Simulation summary

NaGdBr4 in P-1 by r²SCAN+rVV10 -> shortest Gd–Br bond length 2.76 Å, shortest Na–Br bond length 2.91 Å
C₁₁H₉F₂NO₃ in P2₁ by r²SCAN+rVV10 -> shortest H–O bond length 1.01 Å, shortest C–H bond length 1.08 Å, shortest C–O bond length 1.22 Å, shortest C–F bond length 1.34 Å, shortest C–N bond length 1.35 Å, nearest-neighbour C–C distance 1.38 Å
OsCs₄O₄ in I4/m by r2SCAN -> shortest Os–O bond length 1.90 Å, shortest Cs–O bond length 2.83 Å
PtLa₂N₂ in I4/mmm by r2SCAN -> shortest Pt–N bond length 2.10 Å, shortest La–N bond length 2.37 Å
InMn₃I₈ in R3̄m by r²SCAN+U+rVV10 -> shortest Mn–I bond length 2.92 Å, shortest In–I bond length 3.06 Å
NpY₃Tl₄S₈ in R3̄m by r²SCAN+rVV10 -> shortest Y–S bond length 2.75 Å, shortest Np–S bond length 2.80 Å, shortest Tl–S bond length 3.19 Å
InLiRb₂As₂ in Ibam by r²SCAN+rVV10 -> shortest In–As bond length 2.71 Å, shortest Li–As bond length 2.79 Å, shortest Rb–As bond length 3.48 Å
Mg3Pd5 in Cmmm by r2SCAN -> shortest Mg–Pd bond length 2.63 Å, nearest-neighbour Pd–Pd distance 2.73 Å
Sn₂Fe₃ in Pnma by r2SCAN -> nearest-neighbour Fe–Fe distance 2.50 Å, shortest Fe–Sn bond length 2.62 Å
NpHI6 in C2/m by r²SCAN+rVV10 -> shortest H–I bond length 1.91 Å, shortest Np–I bond length 2.88 Å
NiBa₂Ge₃ in Fmmm by r2SCAN -> shortest Ni–Ge bond length 2.34 Å, shortest Ba–Ge bond length 3.48 Å
NpO(SO4) in C2/c by r2SCAN -> shortest S–O bond length 1.47 Å, shortest Np–O bond length 2.07 Å
Ga₂Ag₅Sr in Immm by r2SCAN -> shortest Ag–Ga bond length 2.59 Å, shortest Sr–Ga bond length 3.28 Å
Al₂IrBa in Cmcm by r2SCAN -> shortest Ir–Al bond length 2.54 Å, shortest Ba–Ir bond length 3.20 Å
NpLa₂Na₃Te₆ in C2/m by r²SCAN+rVV10 -> shortest Np–Te bond length 3.17 Å, shortest La–Te bond length 3.22 Å, shortest Na–Te bond length 3.23 Å
LaMg4Pd in Pmma by r2SCAN -> shortest Mg–Pd bond length 2.68 Å, shortest La–Pd bond length 2.98 Å
Rh₆LaGeSb₃ in P6̄m2 by r2SCAN -> shortest Rh–Ge bond length 2.53 Å, shortest Rh–Sb bond length 2.60 Å, shortest La–Sb bond length 3.21 Å
LaMn5Si3 in Cmcm by r2SCAN -> shortest Mn–Si bond length 2.40 Å, shortest La–Si bond length 3.14 Å
SnRh₅Mg₆ in Immm by r2SCAN -> shortest Mg–Rh bond length 2.61 Å, shortest Mg–Sn bond length 2.89 Å
BiPbCa₄F in Cmcm by r²SCAN+rVV10 -> shortest Ca–F bond length 2.37 Å, shortest Ca–Pb bond length 3.16 Å, shortest Ca–Bi bond length 3.26 Å
CeSc2WO8 in Cmmm by r2SCAN -> shortest W–O bond length 1.92 Å, shortest Sc–O bond length 2.11 Å, shortest Ce–O bond length 2.12 Å
AuZnO₂ in R3̄m by r2SCAN -> shortest Au–O bond length 1.98 Å, shortest Zn–O bond length 2.05 Å
NiGaCm₃S₇ in P6₃ by r2SCAN -> shortest Ga–S bond length 2.24 Å, shortest Ni–S bond length 2.44 Å, minimum Cm–S interatomic distance 2.80 Å
IrTi₈Si₂ in C2/m by r2SCAN -> shortest Ti–Si bond length 2.56 Å, shortest Ti–Ir bond length 2.58 Å